Computed values

the third transition state in the aqueous cleavage of the Si-Ge bond of Si(OH)3-GeH3 (a cluster model of SiGe) by water, 3 further explicit waters, in pure water, associative path; at this point: H transfer by ωB97M-V/SMD//B3LYP-D4 -> charge of the central Si in Knizia's intrinsic atomic orbital scheme 1.95 e, leaving-germanium IAO charge -0.18 e
second intermediate in the aqueous cleavage of the Si-As bond of SiH2(OH)-AsH2 (a cluster model of arsenic-doped silicon) by OH⁻, 3 further explicit waters, etchant at 1 mol/L, associative path; at this point: with the bond broken and a new group on the center by ωB97M-V/SMD//B3LYP-D4 -> charge of the central Si in Knizia's intrinsic atomic orbital scheme 1.37 e, leaving-arsenic IAO charge -0.63 e
intermediate formed during F⁻-induced Si–Sn scission of the SiGeSn model cluster SiH₂(OH)-SnH₃ in water, 3 further explicit waters, etchant at 1 mol/L, direct path with no adduct; at this point: with the bond broken and a new group on the center by ωB97M-V/SMD//B3LYP-D4 -> charge of the central Si in Knizia's intrinsic atomic orbital scheme 1.43 e, leaving-tin IAO charge -0.15 e, bond order (Wiberg) of the new Si–F linkage 0.59
second transition state in the aqueous cleavage of the Si-As bond of SiH2(OH)-AsH2 (a cluster model of arsenic-doped silicon) by water, 3 further explicit waters, in pure water, direct path with no adduct; at this point: H transfer by ωB97M-V/SMD//B3LYP-D4 -> charge of the central Si in Knizia's intrinsic atomic orbital scheme 1.39 e, leaving-arsenic IAO charge -0.51 e
fourth transition state in the aqueous cleavage of the Si-N bond of SiF3-N(SiH3)2 (a cluster model of silicon nitride) by HF with HCl, 3 further explicit waters, etchant at 1 mol/L, its parts already together, associative path; at this point: Si-N breaks by ωB97M-V/SMD//B3LYP-D4 -> charge of the central Si in Knizia's intrinsic atomic orbital scheme 2.08 e, leaving-nitrogen IAO charge -1.19 e
the third intermediate in the aqueous oxidation of the Si-Sn bond of SiF3-SnH3 (a cluster model of SiGeSn) by HO2⁻, 3 further explicit waters, etchant at 1 mol/L, multistep oxidation; at this point: with the bond broken and a new group on the center by ωB97M-V/SMD//B3LYP-D4 -> charge of the central Si in Knizia's intrinsic atomic orbital scheme 2.04 e, leaving-tin IAO charge -0.18 e
the second intermediate in the aqueous cleavage of the Si-Si bond of SiH(SiH3)(OH)-SiH3 (a cluster model of silicon) by HF2⁻, 3 further explicit waters, etchant at 1 mol/L, associative path; at this point: with the bond broken and a new group on the center by ωB97M-V/SMD//B3LYP-D4 -> charge of the central Si in Knizia's intrinsic atomic orbital scheme 1.27 e, leaving-silicon IAO charge -0.27 e, bond order (Wiberg) of the new Si–F linkage 0.59
intermediate in the aqueous cleavage of the Si-Si bond of Si(AsH2)(SiH3)(OH)-SiH3 (a cluster model of silicon with arsenic) by water, 3 further explicit waters, in pure water, direct path with no adduct; at this point: with the bond broken and a new group on the center by ωB97M-V/SMD//B3LYP-D4 -> charge of the central Si in Knizia's intrinsic atomic orbital scheme 1.13 e, leaving-silicon IAO charge -0.23 e
the third transition state in the aqueous cleavage of the Si-Si bond of SiH-Si across the dimer of a nine-atom cage cut from Si(100) and capped with H (a cluster model of silicon) by OH⁻, 3 further explicit waters, etchant at 1 mol/L, associative path; at this point: H transfer by ωB97M-V/SMD//B3LYP-D4 -> charge of the central Si in Knizia's intrinsic atomic orbital scheme 0.70 e, leaving-silicon IAO charge -0.18 e
the second transition state in the aqueous cleavage of the Si-Si bond of Si(SiH3)(OH)2-SiH3 (a cluster model of silicon) by water (helped by H3PO4), 3 further explicit waters, etchant at 1 mol/L, direct path with no adduct; at this point: 3 H transfers by ωB97M-V/SMD//B3LYP-D4 -> charge of the central Si in Knizia's intrinsic atomic orbital scheme 1.52 e, leaving-silicon IAO charge -0.06 e
second transition state in the aqueous cleavage of the Si-Si bond of Si(OH)-Si at a corner of a ten-atom cage cut from silicon and capped with H, as on a (111) face (a cluster model of silicon) by OH⁻, 3 further explicit waters, etchant at 1 mol/L, direct path with no adduct; at this point: H transfer by ωB97M-V/SMD//B3LYP-D4 -> charge of the central Si in Knizia's intrinsic atomic orbital scheme 1.10 e, leaving-silicon IAO charge -0.10 e
the third transition state in the aqueous cleavage of the Si-Si bond of Si(OH)F-Si on an edge of a ten-atom cage cut from silicon and capped with H, as on a (100) face (a cluster model of silicon) by F⁻, 3 further explicit waters, etchant at 1 mol/L, associative path; at this point: H transfer by ωB97M-V/SMD//B3LYP-D4 -> charge of the central Si in Knizia's intrinsic atomic orbital scheme 1.65 e, leaving-silicon IAO charge -0.25 e
third transition state in the aqueous cleavage of the Si-Si bond of SiH(OH)-SiH2 in the ring SiH(OH)(SiH2)4 (a cluster model of amorphous silicon) by HF, 3 further explicit waters, etchant at 1 mol/L, associative path; at this point: H transfer by ωB97M-V/SMD//B3LYP-D4 -> charge of the central Si in Knizia's intrinsic atomic orbital scheme 1.27 e, leaving-silicon IAO charge -0.18 e
second intermediate in the aqueous cleavage of the Si-Si bond of Si(SiH3)2(OH)-SiH3 (a cluster model of silicon) by H2F3⁻, 3 further explicit waters, etchant at 1 mol/L, associative path; at this point: with the bond broken and a new group on the center by ωB97M-V/SMD//B3LYP-D4 -> charge of the central Si in Knizia's intrinsic atomic orbital scheme 1.09 e, leaving-silicon IAO charge -0.24 e, bond order (Wiberg) of the new Si–F linkage 0.59
second intermediate state on the reaction path for Si–Ge bond rupture by HF in water-solvated SiF₃-GeH₃ (cluster model for SiGe), 3 further explicit waters, etchant at 1 mol/L, associative path; at this point: with the bond broken and a new group on the center by ωB97M-V/SMD//B3LYP-D4 -> charge of the central Si in Knizia's intrinsic atomic orbital scheme 2.20 e, leaving-germanium IAO charge -0.33 e
intermediate in the aqueous cleavage of the Si-Si bond of Si(OH)-Si across the dimer of a nine-atom cage cut from Si(100) and capped with H (a cluster model of silicon) by OH⁻, 3 further explicit waters, etchant at 1 mol/L, direct path with no adduct; at this point: with the bond broken and a new group on the center by ωB97M-V/SMD//B3LYP-D4 -> charge of the central Si in Knizia's intrinsic atomic orbital scheme 1.10 e, leaving-silicon IAO charge -0.41 e
the second intermediate in the aqueous cleavage of the Si-Si bond of Si(SiH3)(OH)2-SiH3 (a cluster model of silicon) by F⁻, 3 further explicit waters, etchant at 1 mol/L, associative path; at this point: with the bond broken and a new group on the center by ωB97M-V/SMD//B3LYP-D4 -> charge of the central Si in Knizia's intrinsic atomic orbital scheme 1.59 e, leaving-silicon IAO charge -0.24 e, bond order (Wiberg) of the new Si–F linkage 0.60
third transition state in the aqueous cleavage of the Si-Si bond of Si(OH)3-SiH3 (a cluster model of silicon) by water, 1 further explicit water, in pure water, associative path; at this point: 2 H transfers by ωB97M-V/SMD//B3LYP-D4 -> charge of the central Si in Knizia's intrinsic atomic orbital scheme 1.93 e, leaving-silicon IAO charge 0.00 e
second intermediate in the aqueous cleavage of the Si-H bond of Si(SiH3)(PH2)(OH)-H (a cluster model of silicon with phosphorus) by OH⁻, 3 further explicit waters, etchant at 1 mol/L, associative path; at this point: with the bond broken and a new group on the center by ωB97M-V/SMD//B3LYP-D4 -> charge of the central Si in Knizia's intrinsic atomic orbital scheme 1.22 e, leaving-hydrogen IAO charge -0.53 e
third transition state in the aqueous cleavage of the Si-Ge bond of Si(OSiH3)2(GeH3)-GeH3 (a cluster model of SiGe under its native oxide) by HF2⁻, 3 further explicit waters, etchant at 1 mol/L, associative path; at this point: H transfer by ωB97M-V/SMD//B3LYP-D4 -> charge of the central Si in Knizia's intrinsic atomic orbital scheme 1.60 e, leaving-germanium IAO charge -0.17 e
second intermediate in the aqueous cleavage of the Si-Si bond of SiH2(OH)-Si(SiH3)3 (a cluster model of silicon) by F⁻, 3 further explicit waters, etchant at 1 mol/L, associative path; at this point: with the bond broken and a new group on the center by ωB97M-V/SMD//B3LYP-D4 -> charge of the central Si in Knizia's intrinsic atomic orbital scheme 1.44 e, leaving-silicon IAO charge -0.52 e, bond order (Wiberg) of the new Si–F linkage 0.60
third transition state in the aqueous cleavage of the Si-Ge bond of Si(OSiH3)3-GeH3 (a cluster model of SiGe under its native oxide) by F⁻, 3 further explicit waters, etchant at 1 mol/L, associative path; at this point: Si-O forms by ωB97M-V/SMD//B3LYP-D4 -> charge of the central Si in Knizia's intrinsic atomic orbital scheme 1.95 e, leaving-germanium IAO charge -0.39 e, Wiberg bond index of the forming Si–O bond 0.18
third transition state in the aqueous cleavage of the Si-Si bond of SiH2(SiH3)-SiH3 (a cluster model of silicon) by NH2O⁻, 3 further explicit waters, etchant at 1 mol/L, associative path; at this point: H transfer by ωB97M-V/SMD//B3LYP-D4 -> charge of the central Si in Knizia's intrinsic atomic orbital scheme 0.84 e, leaving-silicon IAO charge 0.04 e
the third transition state in the aqueous cleavage of the Si-Ge bond of SiH(GeH3)2-GeH3 (a cluster model of SiGe) by F⁻, 3 further explicit waters, etchant at 1 mol/L, associative path; at this point: Si-O forms and H transfer by ωB97M-V/SMD//B3LYP-D4 -> charge of the central Si in Knizia's intrinsic atomic orbital scheme 0.83 e, leaving-germanium IAO charge -0.13 e, Wiberg bond index of the forming Si–O bond 0.40
third transition state in the aqueous cleavage of the Si-Si bond of SiH2(OH)-Si(SiH3)(GeH3)2 (a cluster model of SiGe) by HF, 3 further explicit waters, etchant at 1 mol/L, associative path; at this point: H transfer by ωB97M-V/SMD//B3LYP-D4 -> charge of the central Si in Knizia's intrinsic atomic orbital scheme 1.44 e, leaving-silicon IAO charge -0.31 e
the third transition state in the aqueous cleavage of the Si-Si bond of SiH(OH)-SiH2 in the ring SiH(OH)(SiH2)3 (a cluster model of amorphous silicon) by F⁻, 3 further explicit waters, etchant at 1 mol/L, associative path; at this point: H transfer by ωB97M-V/SMD//B3LYP-D4 -> charge of the central Si in Knizia's intrinsic atomic orbital scheme 1.25 e, leaving-silicon IAO charge -0.13 e
second transition state in the aqueous cleavage of the Si-C bond of Si(OH)3-CH3 (a cluster model of a low-k organosilicate) by H3PO4, 3 further explicit waters, etchant at 1 mol/L, dissociative path; at this point: Si-O forms and 4 H transfers by ωB97M-V/SMD//B3LYP-D4 -> charge of the central Si in Knizia's intrinsic atomic orbital scheme 1.95 e, leaving-carbon IAO charge -0.67 e, Wiberg bond index of the forming Si–O bond 0.04
second intermediate (Int2) for HF₂⁻ attack on Si(GeH₃)₂F-GeH₃ (a cluster representing SiGe) leading to Si–Ge bond rupture in water, 3 further explicit waters, etchant at 1 mol/L, associative path; at this point: with the bond broken and a new group on the center by ωB97M-V/SMD//B3LYP-D4 -> charge of the central Si in Knizia's intrinsic atomic orbital scheme 1.19 e, leaving-germanium IAO charge -0.40 e
third transition state in the aqueous cleavage of the Si-Si bond of SiH2-SiH2 in the ring SiH2(SiH2)5 (a cluster model of amorphous silicon) by OH⁻, 3 further explicit waters, etchant at 1 mol/L, associative path; at this point: H transfer by ωB97M-V/SMD//B3LYP-D4 -> charge of the central Si in Knizia's intrinsic atomic orbital scheme 0.86 e, leaving-silicon IAO charge -0.10 e
second transition state in the aqueous cleavage of the Si-Si bond of Si(AsH2)(SiH3)(OH)-SiH3 (a cluster model of silicon with arsenic) by water, 3 further explicit waters, in pure water, direct path with no adduct; at this point: 3 H transfers by ωB97M-V/SMD//B3LYP-D4 -> charge of the central Si in Knizia's intrinsic atomic orbital scheme 1.13 e, leaving-silicon IAO charge -0.20 e
third transition state in the aqueous cleavage of the Si-Ge bond of Si(GeH3)F2-GeH3 (a cluster model of SiGe) by water, 3 further explicit waters, in pure water, associative path; at this point: 2 H transfers by ωB97M-V/SMD//B3LYP-D4 -> charge of the central Si in Knizia's intrinsic atomic orbital scheme 1.64 e, leaving-germanium IAO charge -0.18 e
the third transition state in the aqueous cleavage of the Si-Ge bond of Si(GeH3)(OH)2-GeH3 (a cluster model of SiGe) by HF with acetic acid, 3 further explicit waters, etchant at 1 mol/L, its parts already together, associative path; at this point: 2 H transfers by ωB97M-V/SMD//B3LYP-D4 -> charge of the central Si in Knizia's intrinsic atomic orbital scheme 1.61 e, leaving-germanium IAO charge -0.21 e